rev-vdW-DF2//r2SCAN+rVV10 predicts that the reaction N-H* + Ru(EtCp)2 → N-Ru(EtCp)* + EtCpH (Ru(EtCp)2 = bis(ethylcyclopentadienyl)ruthenium) at a full inhibitor layer of butylamine (bound by BuNH2 → C4H11N*; 1.7 per nm²) on non-crystalline Si3N4 with 4.3 surface NH2 and 4.3 surface NH per square nanometer (1.16 nm² cell) (remark: not checked against measurements; an unconfirmed saddle; its edge-sharing tetrahedra may be unusually reactive; one patch of a glass that a learned potential made; the slab has a lower form) has an apparent barrier (transition state vs. separated reactants) of 1.49 eV, an activation barrier relative to the adsorbed state of 2.45 eV and a transition-state energy difference between the inhibited and uninhibited surfaces (inhibited − uninhibited, each at its best site) of -0.14 eV.
rev-vdW-DF2//r2SCAN+rVV10 predicts that the reaction Hf(OiPr)4 → C12H27HfO4* + H* (by C-H scission; Hf(OiPr)4 = tetraisopropoxohafnium) at a full inhibitor layer of butanethiol (bound by BuSH → C4H9* + S* + ½ H2; 2.7 per nm²) on pristine W(110) (1.48 nm² cell) (remark: not checked against measurements; an unconfirmed saddle) has an apparent barrier (transition state vs. separated reactants) of 0.56 eV and a transition-state energy difference between the inhibited and uninhibited surfaces (inhibited − uninhibited, each at its best site) of 3.33 eV.